Calculated properties

With r2SCAN+rVV10, we obtain for tetragonal Mg<sub>2</sub>NiO<sub>4</sub> (space group P4<sub>1</sub>22, No. 91) (partner: Pd(001)) a work of adhesion to Pd(001) by r2SCAN+rVV10 of 1.83 J/m², a wetting ratio with Pd(001) by r2SCAN+rVV10 of 0.44 and an energy of the interface with Pd(001) by r2SCAN+rVV10 of 1.68 J/m².